[DD-PBE0 on HSE06 geometries] InGaZnO4 [P2/m], Co on Ga's site, Ga and Zn ordered in rows, charge -1, spin 3/2, about Cs symmetry, nucleus: In with 6 O at 2.15 to 2.22 Å, 3.6 Å from the atom with the most spin, mean of 2 alike (remark: rough, as it's sensitive to the k-mesh; the isotropic part lacks core polarization): A_iso(¹¹⁵In) = 4.88 MHz, ¹¹⁵In anisotropic HF coupling A_aniso (A∥ = A_iso + 2A_aniso) = 0.47 MHz
[PBEsol on HSE06 geometries] c-indium oxide, Mo_In–Al_In center, charge +1, spin 1, on the In site with 6 O at a mean 2.18 Å and the In site with 6 O at a mean 2.19 Å, about C1 symmetry, nucleus: In with 6 O at 2.13 to 2.28 Å, 3.31 Å from the atom with the most spin (remark: not a gapped ground state in this method; the isotropic part lacks core polarization): A_iso(¹¹⁵In) = 127 MHz, ¹¹⁵In anisotropic HF coupling A_aniso (A∥ = A_iso + 2A_aniso) = 0.94 MHz
[DFT-HSE06] zinc-blende InP [F-43m], O on P's site next to a vacancy of In, charge -1, spin 1/2, about Cs symmetry, nucleus: In with 4 P at 2.54 to 2.58 Å, 2.55 Å from the atom with the most spin, mean of 2 alike (remark: the isotropic part lacks core polarization): A_iso(¹¹⁵In) = -97.5 MHz, ¹¹⁵In anisotropic HF coupling A_aniso (A∥ = A_iso + 2A_aniso) = 2.78 MHz